{"formula": "tetragonal IrRhNi₂Al₄", "sg": "P4/mmm, No. 123", "case": "(110) slab, thickness t = 4.1 Å", "xc": "HSE06 hybrid DFT", "WF [eV]": 4.9}